KAu3SnSi2Te6 in P312, (11-20) surface / r²SCAN+rVV10 / surface energy 0.32 J/m²
CoNi2Si6 in C2/c, (33-1) surface, no spin / DFT-PBEsol / surface energy 1.65 J/m²
ordered Ta0.5Nb0.5C(10-10) surface in P6_3/mmc / DFT-r2SCAN / surface energy 2.21 J/m²
wurtzite beryllium oxide(11-20) surface in P6_3mc / r²SCAN+rVV10 / surface energy 1.84 J/m²